rhombohedral Rb$_2$RhTe$_3$O$_{12}$ (R$\bar{3}$m, no. 166) was studied in r2SCAN, where its average Bader volume of Rb equals 27.1 Å3, its average Bader volume of Rh equals 10.8 Å3, its average Bader volume of Te equals 8.5 Å3 and its average Bader volume of O equals 14.0 Å3.
Within r2SCAN+rVV10, monoclinic americium(II) iodide (P2$_1$/c, no. 14) is found to have an average Bader volume of Am of 25.2 Å3 and an average Bader volume of I of 45.9 Å3.
Within r2SCAN, M′-samarium tantalate is found to have an average Bader volume of Sm of 14.5 Å3, an average Bader volume of Ta of 9.5 Å3 and an average Bader volume of O of 13.2 Å3.
Sr4Sn2N (I41/amd) was studied in r2SCAN, where its average Bader volume of Sr equals 21.1 Å3, its average Bader volume of Sn equals 50.5 Å3 and its average Bader volume of N equals 20.7 Å3.
BaSrAg2As2 (P-3m1) was studied in r2SCAN+rVV10, where its average Bader volume of Ba equals 26.8 Å3, its average Bader volume of Sr equals 19.0 Å3, its average Bader volume of Ag equals 23.8 Å3 and its average Bader volume of As equals 30.7 Å3.
B33 ZrNi (Cmcm, no. 63) was studied in r2SCAN, where its average Bader volume of Zr equals 14.6 Å3 and its average Bader volume of Ni equals 18.4 Å3.
Nb6OsPt (Pm-3) was studied in r2SCAN, where its average Bader volume of Nb equals 15.0 Å3, its average Bader volume of Os equals 24.0 Å3 and its average Bader volume of Pt equals 23.5 Å3.
Within r2SCAN, rhombohedral Ca$_4$Ag$_2$AuZn (R$\bar{3}$m, no. 166) is found to have an average Bader volume of Ca of 14.8 Å3, an average Bader volume of Ag of 33.7 Å3, an average Bader volume of Au of 36.7 Å3 and an average Bader volume of Zn of 31.9 Å3.
Within r2SCAN+rVV10, rhombohedral Y$_8$P$_3$Te$_4$S (R$\bar{3}$m, no. 166) is found to have an average Bader volume of Y of 16.0 Å3, an average Bader volume of P of 31.3 Å3, an average Bader volume of Te of 39.1 Å3 and an average Bader volume of S of 28.6 Å3.
TlNp2Br8 (P-1) was studied in r2SCAN+U, where its average Bader volume of Tl equals 32.9 Å3, its average Bader volume of Np equals 20.5 Å3 and its average Bader volume of Br equals 33.5 Å3.
Within r2SCAN, orthorhombic NaLiMoO$_4$ (Cmcm, no. 63) is found to have an average Bader volume of Na of 8.2 Å3, an average Bader volume of Li of 3.4 Å3, an average Bader volume of Mo of 11.1 Å3 and an average Bader volume of O of 17.7 Å3.
tetragonal Sr$_2$FeTiO$_6$ (P4/mmm, no. 123) was studied in r2SCAN+U, where its average Bader volume of Sr equals 15.3 Å3, its average Bader volume of Fe equals 6.7 Å3, its average Bader volume of Ti equals 6.6 Å3 and its average Bader volume of O equals 12.2 Å3.
Within r2SCAN, cubic iron mononitride (F$\bar{4}$3m, no. 216) is found to have an average Bader volume of Fe of 9.4 Å3 and an average Bader volume of N of 12.5 Å3.
orthorhombic LaPdCu$_2$ (Cmcm, no. 63) was studied in r2SCAN, where its average Bader volume of La equals 20.8 Å3, its average Bader volume of Pd equals 20.9 Å3 and its average Bader volume of Cu equals 16.1 Å3.
Within r2SCAN, trigonal Ag$_2$Au$_9$Al$_4$ (P$\bar{3}$m1, no. 164) is found to have an average Bader volume of Ag of 17.7 Å3, an average Bader volume of Au of 22.3 Å3 and an average Bader volume of Al of 7.3 Å3.
Within r2SCAN, tetragonal Zr$_2$Ni$_2$Rh (P4/mbm, no. 127) is found to have an average Bader volume of Zr of 13.2 Å3, an average Bader volume of Ni of 15.2 Å3 and an average Bader volume of Rh of 21.1 Å3.